DFT results

Task: estimate the r2SCAN result for K2MnH5 (#123).
Answer: ΔE to next VB (same spin) 2.93 eV

Q: What does r2SCAN give for recoil-free γ-ray resonance absorption by tin-119 in SrCu4Sn12 (#204)?
A: The isomer shift at Sn nuclei (CaSnO3 or SnO2 standard) is 2.32 mm/s, the quadrupole splitting ΔE_Q of Sn is -0.74 mm/s, the electric field gradient (EFG) V_zz at tin nuclei is 8.84 ×10²¹ V/m² and the asymmetry parameter η of the Sn EFG tensor is 0.24.